Simulation summary

decomposition of adsorbed CH2CCH to adsorbed CH2 and adsorbed CHC on Hf/N-terminated HfN(100) was studied in RPBE//rev-vdW-DF2, where its ETS − EIS, with the adsorbed reactant as initial state equals 1.38 eV.

Within RPBE//rev-vdW-DF2, the step H2O2* → OOH* + H* on hfac-precovered Rh(111) (1.3 hfac/nm²) (1.57 nm² cell, hfac: hexafluoroacetylacetonate) (remark: an adsorbed state may be short-lived; only an estimate, as no saddle converged; a reactant or product has no intact minimum) is found to have an ETS − EIS, with the adsorbed reactant as initial state of 1.09 eV.

Within RPBE//rev-vdW-DF2, the reaction Ru(CH2CHCHCH2)(PhEt)* → Ru(CH2CHCHCH2)* + PhEt* on Ru(0001) precovered with 3.8 NH per nm² (1.59 nm² cell, PhEt: ethylbenzene) (remark: a bond is so stretched that an adsorbate may be little more than its pieces; the reactant is unbound in this method, so this means little) is found to have an ETS − EIS, with the adsorbed reactant as initial state of 0.49 eV.

Within r2SCAN+rVV10//rev-vdW-DF2, the reaction NiCp(NO)* → Ni(NO)* + (Cp)* on Ni/Si-terminated NiSi(111) precovered with 2.6 N(CH3)2 per nm² (1.16 nm² cell) (remark: the same calculation in rev-vdW-DF2 missed its lab check on clean surfaces' barriers; the layer rearranges into a higher form than its reference, and a lower one may exist; an adsorbed state may be short-lived; the path may rise further; only an estimate, as no saddle converged) is found to have an ETS − EIS, with the adsorbed reactant as initial state of 1.69 eV.

Within RPBE//rev-vdW-DF2, the cleavage of adsorbed SiH3Cl to adsorbed SiH3 plus adsorbed Cl on Ru/Si-terminated CsCl-type RuSi(110) precovered to 3.1 PF3 per nm² (0.97 nm² cell) (remark: it may split as it lands; the barrier may be too high, as the path starts above the reactants' lowest state) is found to have an ETS − EIS, with the adsorbed reactant as initial state of 0.89 eV.

adsorbed HCOOH → adsorbed COOH + adsorbed H on Ir(111) bearing 2.5 Me-amd ligands per nm² (1.61 nm² cell, Me-amd: N,N'-dimethylacetamidinate) was studied in RPBE//rev-vdW-DF2, where its ETS − EIS, with the adsorbed reactant as initial state equals 0.98 eV and its reverse barrier height, Eb,rev, from products at infinite separation on the surface equals 0.84 eV.

Within r2SCAN+rVV10//rev-vdW-DF2, the reaction SiH3N(CH3)2* → N(CH3)2* + SiH3* on Si-terminated PtSi(011) (axes b < a < c) precovered with 6.3 Cl per nm² (1.58 nm² cell) (remark: the same calculation in rev-vdW-DF2 missed its lab check on clean surfaces' barriers; the surface itself rearranges) is found to have an ETS − EIS, with the adsorbed reactant as initial state of 1.23 eV and a transition-state energy relative to the gas-phase reactant of 0.86 eV.

Within rev-vdW-DF2, H loss from CH2N* to give HCN* and H* on the Si-terminated (110) facet of Mo3Si already carrying 17.7 Si adatoms per nm² (1.35 nm² cell) (remark: this method missed its lab check on clean surfaces' barriers; the surface itself rearranges; the layer rearranges into a higher form than its reference, and a lower one may exist; the search may have missed a lower arrangement of the layer) is found to have an ETS − EIS, with the adsorbed reactant as initial state of 1.49 eV.

MoO2F2* → MoO2F* + F* on Mo(110) already carrying 10.7 × 10¹⁴ CO/cm² (1.12 nm² cell) was studied in rev-vdW-DF2 (remark: this method missed its lab check on clean surfaces' barriers; the barrier may be too high, as the path starts above the reactants' lowest state; the layer rearranges into a higher form than its reference, and a lower one may exist), where its ETS − EIS, with the adsorbed reactant as initial state equals 1.42 eV and its ETS(covered) − ETS(clean), both relative to the gas phase equals 2.59 eV.

Within rev-vdW-DF2, the reaction Cu(hfac)2* → Cu(CF3C(O)CC(CF3)O)(hfac)* + H* on Al-terminated θ-CuAl2(001) precovered with 2.7 C2H5 per nm² (1.83 nm² cell, hfac: hexafluoroacetylacetonate) (remark: this method missed its lab check on clean surfaces' barriers; the surface itself rearranges; it may split as it lands; a lower path, on which other bonds change too, may exist; further bonds break past the saddle) is found to have an ETS − EIS, with the adsorbed reactant as initial state of 2.82 eV.

the reaction SiHCl3* → SiHCl2* + Cl* on Si-terminated IrSi(011) (axes b < a < c) precovered with 7.6 Si per nm² (1.57 nm² cell) was studied in optB88-vdW//rev-vdW-DF2 (remark: the same calculation in rev-vdW-DF2 missed its lab check on clean surfaces' barriers; the saddle is mainly another motion than the bond's breaking), where its ETS − EIS, with the adsorbed reactant as initial state equals 0.40 eV and its transition-state energy relative to the gas-phase reactant equals -0.15 eV.

the reaction SiH3N(CH3)2* → N(CH3)2* + SiH3* on Si/Ti-terminated Ti5Si3(0001) was studied in rev-vdW-DF2 (remark: this method missed its lab check; the program warned about an electronic state; it probably has a faster way to split), where its ETS − EIS, with the adsorbed reactant as initial state equals 0.60 eV and its transition-state energy relative to the gas-phase reactant equals -2.44 eV.

the formation of Al(CH3)2* and H* from AlH(CH3)2* on the Al/Co-terminated CoAl(110) slab with Al preadsorbed at an areal density of 14.3 nm⁻² (0.91 nm² cell) was studied in r2SCAN+rVV10//rev-vdW-DF2 (remark: the same calculation in rev-vdW-DF2 missed its lab check on clean surfaces' barriers; it may split as it lands; the slab's lower magnetic state isn't used), where its ETS − EIS, with the adsorbed reactant as initial state equals 0.24 eV.

Within optB88-vdW//rev-vdW-DF2, the reaction Ti(CH3CH(CH3)O)2* → TiO(CH3CH(CH3)O)* + CH3CHCH3* on N/Ti-terminated TiN(100) (remark: the same calculation in rev-vdW-DF2 missed its lab check; the barrier may be too low, as DFT didn't follow the whole path) is found to have an ETS − EIS, with the adsorbed reactant as initial state of 1.24 eV.

Within r2SCAN+rVV10//rev-vdW-DF2, the reaction Si2H6* → 2 SiH3* on Co/Si-terminated CoSi(100) precovered with 0.6 iPr-dad per nm² (1.56 nm² cell, iPr-dad: 1,4-diisopropyl-1,4-diazabutadiene) (remark: the same calculation in rev-vdW-DF2 missed its lab check on clean surfaces' barriers; it may split as it lands; the slab's lower magnetic state isn't used) is found to have an ETS − EIS, with the adsorbed reactant as initial state of 0.87 eV.

the loss of one H atom from adsorbed CH3OH to the Al/Ru-terminated RuAl(110) surface, leaving CH2OH* and H* was studied in rev-vdW-DF2 (remark: this method missed its lab check), where its ETS − EIS, with the adsorbed reactant as initial state equals 0.65 eV and its transition-state energy relative to the gas-phase reactant equals -0.04 eV.

the reaction Al(iPr-amd)(CH3)2* → Al(CH3)2* + iPr-amd* on Al/Cu-terminated η2-CuAl(001) (axes b < c < a) (iPr-amd: N,N'-diisopropylacetamidinate) was studied in r2SCAN+rVV10//rev-vdW-DF2 (remark: the same calculation in rev-vdW-DF2 missed its lab check), where its ETS − EIS, with the adsorbed reactant as initial state equals 0.04 eV and its transition-state energy relative to the gas-phase reactant equals -1.27 eV.

Within r2SCAN+rVV10//rev-vdW-DF2, Si2H6* dissociation into SiH3SiH2* and H* on the Si-terminated (112) surface of tetragonal WSi2 with 12.9 preadsorbed O atoms per nm² (1.24 nm² cell) (remark: the same calculation in rev-vdW-DF2 missed its lab check on clean surfaces' barriers; the surface itself rearranges; may include a further rebuilding of the surface) is found to have an ETS − EIS, with the adsorbed reactant as initial state of 1.29 eV, a reverse barrier height, Eb,rev, from products at infinite separation on the surface of 1.59 eV and a transition-state energy relative to the gas-phase reactant of 0.63 eV.

Within optB88-vdW//rev-vdW-DF2, the reaction Al(CH3CH(CH2)CH3)2(Me-amd)* → Al(CH3CH(CH2)CH3)2* + Me-amd* on Al-terminated NiAl(100) (Me-amd: N,N'-dimethylacetamidinate) (remark: the same calculation in rev-vdW-DF2 missed its lab check) is found to have an ETS − EIS, with the adsorbed reactant as initial state of 0.52 eV and a transition-state energy relative to the gas-phase reactant of -2.71 eV.

the reaction Si2H6* → SiH3SiH2* + H* on Si-terminated C54-TiSi2(111) precovered with 3.9 (Cp) per nm² (1.82 nm² cell) was studied in r2SCAN+rVV10//rev-vdW-DF2 (remark: the same calculation in rev-vdW-DF2 missed its lab check on clean surfaces' barriers; the layer has a lower arrangement that the search missed; the saddle has no imaginary mode on a rigid slab; getting through the layer probably has a higher barrier), where its ETS − EIS, with the adsorbed reactant as initial state equals 0.75 eV and its transition-state energy relative to the gas-phase reactant equals 0.39 eV.

Within rev-vdW-DF2, the reaction Si2Cl6* → 2 SiCl3* on Si-terminated TaSi2(10-12) precovered with 6.5 Br per nm² (1.53 nm² cell) (remark: this method missed its lab check on clean surfaces' barriers; the surface itself rearranges; the layer rearranges into a higher form than its reference, and a lower one may exist; further bonds break past the saddle) is found to have an ETS − EIS, with the adsorbed reactant as initial state of 3.17 eV, a transition-state energy relative to the gas-phase reactant of 2.72 eV and an ETS(covered) − ETS(clean), both relative to the gas phase of 2.63 eV.

Within optB88-vdW//rev-vdW-DF2, SiI3N(CH3)2(ads) → N(CH3)2(ads) + SiI3(ads) on hexagonal MoSi2(10-11) (Si termination) (remark: the same calculation in rev-vdW-DF2 missed its lab check) is found to have an ETS − EIS, with the adsorbed reactant as initial state of 1.23 eV and a transition-state energy relative to the gas-phase reactant of 0.22 eV.

CH3CHCHC(ads) → CH3CCHC(ads) + H(ads) on Al-terminated Ni2Al3(10-11) was studied in r2SCAN+rVV10//rev-vdW-DF2 (remark: the same calculation in rev-vdW-DF2 missed its lab check), where its ETS − EIS, with the adsorbed reactant as initial state equals 1.08 eV.

Within optB88-vdW//rev-vdW-DF2, SiH2Cl2* → SiHCl2* + H* on the Ni-terminated (100) surface of δ-Ni2Si (b < a < c setting) with 2.9 CH2CHCH2/nm² preadsorbed (1.05 nm² cell) (remark: the same calculation in rev-vdW-DF2 missed its lab check on clean surfaces' barriers; the layer rearranges into a higher form than its reference, and a lower one may exist; the top lies below the separated reactants or products) is found to have an ETS − EIS, with the adsorbed reactant as initial state of -0.03 eV, a reverse barrier height, Eb,rev, from products at infinite separation on the surface of 0.12 eV, a transition-state energy relative to the gas-phase reactant of -1.23 eV and an ETS(covered) − ETS(clean), both relative to the gas phase of 0.41 eV.

Within optB88-vdW//rev-vdW-DF2, the reaction Al(CH3)* → Al* + CH3* on Al/Rh-terminated RhAl(110) precovered with 5.9 Al(CH3) per nm² (1.01 nm² cell) (remark: the same calculation in rev-vdW-DF2 missed its lab check on clean surfaces' barriers; the barrier may be too high, as the path starts above the reactants' lowest state; the saddle has no imaginary mode on a rigid slab) is found to have an ETS − EIS, with the adsorbed reactant as initial state of 1.89 eV and an ETS(covered) − ETS(clean), both relative to the gas phase of 1.37 eV.

the reaction Si2Cl6* → 2 SiCl3* on Si-terminated CoSi2(111) precovered with 2.7 Me-amd per nm² (1.49 nm² cell, Me-amd: N,N'-dimethylacetamidinate) was studied in RPBE//rev-vdW-DF2 (remark: the layer has a lower arrangement that the search missed; the barrier may be too low, as DFT didn't follow the whole path; the reactant is unbound in this method, so this means little), where its ETS − EIS, with the adsorbed reactant as initial state equals 0.96 eV.

the reaction cyclo[CCHCHCHCH]* → CHCHCHCHC* on Si-terminated Mo5Si3(110) was studied in rev-vdW-DF2 (remark: this method missed its lab check), where its ETS − EIS, with the adsorbed reactant as initial state equals 1.00 eV.

SiH3CH3* → SiH2CH3* + H* on Br-precovered, Si-terminated NbSi2(10-12) (6.5 Br/nm²) (1.53 nm² cell) was studied in r2SCAN+rVV10//rev-vdW-DF2 (remark: the same calculation in rev-vdW-DF2 missed its lab check on clean surfaces' barriers; the surface itself rearranges; an adsorbed state may be short-lived), where its ETS − EIS, with the adsorbed reactant as initial state equals 0.79 eV.